First-principles data

Task: estimate the PBEsol result for GeTa (F-43m).
Answer: N(E) within ~0.2 eV of EF 0.805 states/eV per atom and average Fermi velocity 3.916 10⁵ m/s

Q: What does LDA give for CoVSe4 (Cmmm) (at 5 GPa)?
A: The N(E) within ~0.2 eV of EF is 0.742 states/eV per atom.

Task: estimate the r²SCAN result for CuI4In (R-3m).
Answer: N(E) within ~0.2 eV of EF 0.950 states/eV per atom

Q: What does PBEsol give for chromium gallium carbide MAX phase (-3% uniaxial strain along [1-100])?
A: The N(E) within ~0.2 eV of EF is 0.786 states/eV per atom, the strain energy per atom is 9.950 meV/atom and the uniaxial stress σ (positive in tension) is -9.835 GPa.

Task: estimate the r²SCAN result for CGeSn2 (Pmm2) (at 1.5 GPa).
Answer: N(E) within ~0.2 eV of EF 0.267 states/eV per atom and average Fermi velocity 8.260 10⁵ m/s

Experimentally, CoPt (CuAuI type, P4/mmm) at ambient pressure has an ordered moment of 1.6 μB (for Co, ordered).
Task: estimate the vdW-DF-C09 result for Bh CoPt (P-6m2) (at 4 GPa).
Answer: N(E) within ~0.2 eV of EF 0.981 states/eV per atom, average Fermi velocity 3.670 10⁵ m/s, DOS spin polarization near EF -64.05 % and maximum local spin moment 1.835 Bohr magnetons

Task: estimate the revTPSS result for cubic Laves phase Co2Ti.
Answer: N(E) within ~0.2 eV of EF 1.341 states/eV per atom

Q: What does PBE give for CSi3 (P-4m2) (+2.25% shear strain between [100] and [001])?
A: The N(E) within ~0.2 eV of EF is 0.138 states/eV per atom, the strain energy per atom is 2.619 meV/atom and the shear component of the stress tensor is 2.447 GPa.